Simulation summary

r²SCAN run on GaAl3O6 (P21), (121) surface finished: surface formation energy = 1.72 J/m²
r²SCAN run on Ac2MgGeO6 (R-3, rhombohedral), (02-21) slab finished: surface formation energy = 1.46 J/m²
r²SCAN run on NaSr3SiS3 (Pban, orthorhombic), (010) slab finished: surface formation energy = 0.41 J/m²
r²SCAN run on KBiO3 (P6322), (0001) surface finished: surface formation energy = 0.22 J/m²